InCl (Fm-3m)
functional: optB86b-vdW
magnetization M: 0.00 Bohr magnetons per atom

Ti3O5F2 (I-4m2)
functional: vdW-DF3-opt2
magnetization M: 0.00 Bohr magnetons per atom

rhombohedral CdLiF$_{3}$ (#161)
functional: r2SCAN meta-GGA
magnetization M: 0.00 Bohr magnetons per atom

Li2ZnSe2 (P3m1)
functional: r²SCAN+rVV10
magnetization M: 0.00 Bohr magnetons per atom

monoclinic TiCeO$_{4}$ (#14)
functional: r2SCAN meta-GGA
magnetization M: 0.00 Bohr magnetons per atom

tetragonal silver aluminum ditelluride (AgAlTe$_{2}$) (#115)
functional: r2SCAN meta-GGA
magnetization M: 0.00 Bohr magnetons per atom

CaAu6Ge2 (P4/mmm)
functional: r2SCAN meta-GGA
magnetization M: 0.00 Bohr magnetons per atom

tetragonal GaCuPtNi (#129)
functional: DFT (PBEsol)
magnetization M: 0.00 Bohr magnetons per atom

gamma-barium metaphosphate
functional: r²SCAN+rVV10
magnetization M: 0.00 Bohr magnetons per atom

hexagonal Pt$_{3}$CaB$_{2}$ (#191)
functional: r2SCAN meta-GGA
magnetization M: 0.00 Bohr magnetons per atom

tetragonal zirconium nitride bromide (ZrNBr) (#123)
functional: r²SCAN+rVV10
magnetization M: 0.00 Bohr magnetons per atom

Na2BeFeF6 (Immm)
functional: r²SCAN+U
magnetization M: 0.00 Bohr magnetons per atom

tetragonal BaRaSb (#139)
functional: r²SCAN+rVV10
magnetization M: 0.00 Bohr magnetons per atom

monoclinic sodium metathioantimonite
functional: rev-vdW-DF2
magnetization M: 0.00 Bohr magnetons per atom

cubic OsMg$_{2}$H$_{6}$ (#225)
functional: r2SCAN meta-GGA
magnetization M: 0.00 Bohr magnetons per atom

orthorhombic SnPdSm (#62)
functional: r2SCAN meta-GGA
remark: 4f moments left out
magnetization M: 0.00 Bohr magnetons per atom

monoclinic LuLi$_{3}$I$_{6}$ (#12)
functional: r²SCAN+rVV10
magnetization M: 0.00 Bohr magnetons per atom

orthorhombic AlCuMg (#74)
functional: DFT (PBEsol)
magnetization M: 0.00 Bohr magnetons per atom

hexagonal CrScC$_{2}$ (#194)
functional: DFT (PBE)
magnetization M: 0.00 Bohr magnetons per atom

tetragonal barium dichloride (BaCl$_{2}$) (#129)
functional: r2SCAN meta-GGA
magnetization M: 0.00 Bohr magnetons per atom

tetragonal ScLa$_{3}$Sb$_{2}$ (#115)
functional: r2SCAN meta-GGA
remark: the magnetic order is undecided
magnetization M: 0.13 Bohr magnetons per atom

tetragonal Ga$_{2}$Th (#141)
functional: r²SCAN+rVV10
magnetization M: 0.00 Bohr magnetons per atom

tetragonal ZnCu$_{3}$Ca$_{2}$Si$_{4}$ (#115)
functional: DFT (PBEsol)
magnetization M: 0.00 Bohr magnetons per atom

orthorhombic LiKSe$_{3}$ (#36)
functional: DFT (PBE)
magnetization M: 0.00 Bohr magnetons per atom

tetragonal Ba$_{2}$NF (#141)
functional: r²SCAN+rVV10
magnetization M: 0.00 Bohr magnetons per atom

tetragonal ordered Na$_{0.5}$Li$_{0.5}$WNF$_{4}$ (#115)
functional: DFT (PBE)
magnetization M: 0.00 Bohr magnetons per atom

Tb₂FeN₃ (Immm, no. 71)
functional: r2SCAN meta-GGA
remark: 4f moments left out
magnetization M: 0.00 Bohr magnetons per atom

Sc2RhBr2 (I4/mmm)
functional: r²SCAN+rVV10
remark: the magnetic order is undecided
magnetization M: 0.04 Bohr magnetons per atom

La3MgSb2 (P-4m2)
functional: r2SCAN meta-GGA
magnetization M: 0.27 Bohr magnetons per atom

tetragonal HfOBr (#129)
functional: r²SCAN+rVV10
magnetization M: 0.00 Bohr magnetons per atom

cubic Hg$_{3}$Ag (#221)
functional: r2SCAN meta-GGA
magnetization M: 0.00 Bohr magnetons per atom

trigonal lead bismuth oxybromide (PbBiO$_{2}$Br) (#156)
functional: r2SCAN meta-GGA
magnetization M: 0.00 Bohr magnetons per atom